When chalcopyrite BeGeN₂ ((100) plane strained biaxially by +0.8%) is calculated with r2SCAN meta-GGA, the atomic volume is 9 Å³/atom.

When Al₃SbTe₂ (C2/m) is calculated with DFT (PBEsol), the atomic volume is 24 Å³/atom.

We ran rVV10 on Cu₃AgBr₄Cl₄ (C2/m) and found that its atomic volume is 25 Å³/atom.

We ran r2SCAN meta-GGA on Ca₅VO₆ (C2/m) (remark: not the ground state) and found that its atomic volume is 13 Å³/atom.

When lutetium oxyselenide (P3̄m1) is calculated with r2SCAN meta-GGA, the atomic volume is 16 Å³/atom.

When Sn₂In₂STe₄ (P3̄m1) is calculated with rVV10, the atomic volume is 31 Å³/atom.

We ran PET-OMAD-S (machine-learned potential) on InPt₂Si₂ (C2/m) and found that its atomic volume is 17 Å³/atom.

We ran PET-OMat-S (machine-learned potential) on HIrS₂ (P3m1) and found that its atomic volume is 17 Å³/atom.

We ran HISS on AuLiCu₂ (P4/mmm) and found that its atomic volume is 13 Å³/atom.

When Ta₄V₄AlSn₃ (P2/m) is calculated with DFT (PBEsol), the atomic volume is 17 Å³/atom.

When ordered HgS₀.₅Se₀.₅ (R3m) is calculated with PET-MAD-S 1.6 (machine-learned potential), the atomic volume is 28 Å³/atom.

When YZr₂Cu (P4mm) is calculated with HISS+SOC, the atomic volume is 23 Å³/atom.